According to HSE06-D3(BJ)//r²SCAN+rVV10, the etch reaction SnF4(s) + 3 Hacac(g) → SnF(acac)3(g) + 3 HF(g) of SnF4 bulk (I4/mmm) (remark: only r2SCAN+rVV10 has a lab check's verdict) has an overall reaction energy per removed atom of 1.56 eV.

At the rev-vdW-DF2//r²SCAN+rVV10 level, the reaction Y* + 3 HCl(g) + CO(g) → Y vacancy holding 3 H + YCl3(CO)(g) at a top Y atom (originally bonded to 5 O) on (111)-oriented bixbyite Y2O3 with a clean surface (lateral cell area of 1.94 nm²) (remark: not checked against measurements) shows an overall reaction energy per removed atom of -0.71 eV.

According to RPBE//r²SCAN+rVV10, the reaction Al* + 3 F* + 2 Ga(NMe2)3(g) → Al vacancy + AlF(NMe2)2(g) + 2 GaF(NMe2)2(g) at a top Al atom (originally bonded to 3 O and 3 F) on fluorinated α-Al2O3(0001), θ(F) = 15.3 nm⁻² (lateral cell area of 1.37 nm²) (remark: r2SCAN+rVV10 missed its lab check on which materials etch) has an overall reaction energy per removed atom of 2.73 eV.

At the RPBE//r²SCAN+rVV10 level, the etch reaction HfF4(s) + H(Me2amd)(g) → HfF3(Me2amd)(g) + HF(g) (Me2amd = N,N'-dimethylacetamidinate) of HfF4 bulk (C2/c) (remark: only r2SCAN+rVV10 has a lab check's verdict) shows an overall reaction energy per removed atom of 0.94 eV.

At the rev-vdW-DF2//r²SCAN+rVV10 level, the reaction Mg* + 2 Cl* + PEt3(g) → Mg vacancy + MgCl2(PEt3)(g) at a top Mg atom (originally bonded to 5 Cl) on MgCl2(10-14) (1.56 nm² cell) (remark: not checked against measurements) shows an overall reaction energy per removed atom of 1.90 eV.

According to ωB97M-V//r²SCAN+rVV10, the reaction Zn* + 2 F* + 2 CH4(g) → Zn vacancy + Zn(CH3)2(g) + 2 HF(g) at a top Zn atom (originally bonded to 4 F and 1 O) on fluorinated (10-10)-oriented wurtzite ZnO, fluorine areal density 11.9×10¹⁴ cm⁻² (lateral cell area of 1.34 nm²) (remark: r2SCAN+rVV10 missed its lab check on which materials etch; the surface is metastable, as it has a lower form) has an overall reaction energy per removed atom of 4.38 eV.

According to r²SCAN+rVV10, the etch reaction 1/2 In2O3(s) + 3 HCl(g) + 2 NH3(g) → InCl3(NH3)2(g) + 1.5 H2O(g) of In2O3 bulk (Ia-3) has an overall reaction energy per removed atom of -2.41 eV.

At the HSE06-D3(BJ)//r²SCAN+rVV10 level, the reaction Al* + 3 F* + SiCl4(g) → AlF2Cl(g) + SiFCl3(g) at the added Al atom (originally bonded to 5 F) on (01-12) face of α-AlF3 after addition of one AlF3 formula unit (lateral cell area of 1.92 nm²) (remark: r2SCAN+rVV10 missed its lab check on which materials etch) shows an overall reaction energy per removed atom of 2.91 eV.

According to rev-vdW-DF2//r²SCAN+rVV10, the reaction Hf* + 4 F* + Al(CH3)3(g) → Hf vacancy + HfF3(CH3)(g) + AlF(CH3)2(g) at a top Hf atom (originally bonded to already come out onto the surface, 6.3 Å from its site, and has 6 F) on fluorinated (-111) facet of m-HfO2 carrying 18.3 F per square nanometre (rebuilt surface, 1.31 nm² simulation cell) (remark: r2SCAN+rVV10 missed its lab check on which materials etch; the surface has many rebuilt forms, and lower ones may exist; the surface is metastable, as it has a lower form) has an overall reaction energy per removed atom of 2.35 eV.

At the r²SCAN+rVV10 level, the etch reaction InF3(s) + PMe3(g) → InF3(PMe3)(g) of bulk InF3 (R-3c) shows an overall reaction energy per removed atom of 1.92 eV.

According to r²SCAN+rVV10, the reaction Sn* + 4 F* + Al(CH3)3(g) → Sn vacancy + SnF3(CH3)(g) + AlF(CH3)2(g) at a top Sn atom (originally bonded to 5 O and 1 F) on fluorinated rutile SnO2(110), with 9.3 F per nm² (1.29 nm² cell) (remark: this method missed its lab check on which materials etch; sensitive to the slab's thickness) has an overall reaction energy per removed atom of 4.10 eV.

According to rev-vdW-DF2//r²SCAN+rVV10, the reaction Zr* + 4 F* + CH4(g) → Zr vacancy + ZrF3(CH3)(g) + HF(g) at a top Zr atom (originally bonded to 6 F) on β-phase ZrF4(-111) (lateral cell area of 1.80 nm²) (remark: r2SCAN+rVV10 missed its lab check on which materials etch) has an overall reaction energy per removed atom of 4.35 eV.

At the r²SCAN+rVV10 level, the reaction La* + 3 F* + C2H6(g) → La vacancy + LaF2(C2H5)(g) + HF(g) at a top La atom (originally bonded to 9 F) on LaF3 (0001) (lateral cell area of 1.33 nm²) (remark: this method missed its lab check on which materials etch) shows an overall reaction energy per removed atom of 9.09 eV.

According to HSE06-D3(BJ)//r²SCAN+rVV10, the reaction Al* + 3 F* + 2 CH4(g) → Al vacancy + AlF(CH3)2(g) + 2 HF(g) at a top Al atom (originally bonded to 4 F and 2 O) on amorphous form of AlOF (rebuilt surface, 1.39 nm² simulation cell) (remark: r2SCAN+rVV10 missed its lab check on which materials etch; one site of one small amorphous model) has an overall reaction energy per removed atom of 8.81 eV.

According to rev-vdW-DF2//r²SCAN+rVV10, the reaction Ga* + 3 F* + 2 Si(CH3)3(OCH3)(g) → Ga vacancy + GaF(OCH3)2(g) + 2 SiF(CH3)3(g) at a top Ga atom (originally bonded to 3 F and 2 O) on fluorinated beta-Ga2O3(010), 11.6 F/nm² (lateral cell area of 1.37 nm²) (remark: r2SCAN+rVV10 missed its lab check on which materials etch; the surface is metastable, as it has a lower form) has an overall reaction energy per removed atom of 3.39 eV.

According to rev-vdW-DF2//r²SCAN+rVV10, the etch reaction LaCl3(s) + TMEDA(g) → LaCl3(TMEDA)(g) (TMEDA = tetramethylethylenediamine) of LaCl3 bulk (P63/m) (remark: only r2SCAN+rVV10 has a lab check's verdict) has an overall reaction energy per removed atom of 1.11 eV.